First-principles data

compound & case & method & highest Hirshfeld spin population on one carbonyl ligand & Hirshfeld spin population on the methyl isocyanide ligand \\
\hline
gaseous Mo(CO)4(CNMe)⁺ & doublet, cation of: tetracarbonyl(methyl isocyanide)molybdenum & ωB97X-D3(BJ) & 0.12 & 0.06 \\